crystal  space group  theory  result
CsCaBiCl6  P312, #149  HSE06 hybrid DFT  theoretical minimum direct energy gap 5.11 eV; theoretical band gap in the presence of spin-orbit coupling 3.88 eV
zircon-type LuCrO4  -  r2SCAN+U  enthalpy of formation -2.75 eV per atom